First-principles data

Crystal & Case & Theory & Remark & Result \\
\hline
diamond cubic Si & Zn$_{Si}$–Si$_{i}$ pair, net spin 1 μB at charge +1 and 0 μB at charge 0 & HISS & it has rearranged away from the named sites; such values missed their lab check & E$_{rel}$ (q = +1, from the q = 0 geometry) 0.01 eV; Huang–Rhys factor in charge state +1, starting from the geometry of charge state 0 0.29; effective vibrational quantum ħΩ at charge +1 along the generalized coordinate Q between charge states +1 and 0 36 meV; E$_{rel}$ (q = 0, from the q = +1 geometry) 0.01 eV; Huang–Rhys factor in charge state 0, starting from the geometry of charge state +1 0.29; effective vibrational quantum ħΩ at charge 0 along the generalized coordinate Q between charge states +1 and 0 36 meV \\
corundum (Al$_{2}$O$_{3}$) & point defect Pt$_{Al}$, net spin 1 μB at charge -4 and 0 μB at charge -5 & HSE & it has rearranged away from the named sites; one charge is never the lowest (negative U); the same atoms are lower as another defect; an unsure charge correction; such values missed their lab check & E$_{rel}$ (q = -4, from the q = -5 geometry) 1.89 eV; E$_{rel}$ (q = -5, from the q = -4 geometry) 2.28 eV \\